Q: What does transition-state theory on rev-vdW-DF2//r2SCAN+rVV10 give for the reaction Co(C5H5)* + H2 → CoH(C5H5)* + H* (with that H on an atom that held the fragment) on a-HfO₂ (6.7 OH/nm²) bearing O-Co(C₅H₅)* formed by O-H* + Cp2Co → O-Co(C₅H₅)* + CpH (1.19 nm² supercell, gas pressure 10 Pa) (remark: not checked against measurements; one patch of a glass that a learned potential made; the precursor's own reaction is doubtful; the product can fall back, so it assumes a further step that takes 1 s; the reference surface relaxed to a lower form; with estimated vibrations)?
A: The log10 of the net rate per site in s⁻¹, ignoring competing reactions (150 °C) is -16.3, the log10 of the net rate per site in s⁻¹, ignoring competing reactions (250 °C) is -15.4, the log10 of the net rate per site in s⁻¹, ignoring competing reactions (350 °C) is -14.8 and the log10 of the net rate per site in s⁻¹, ignoring competing reactions (450 °C) is -14.4.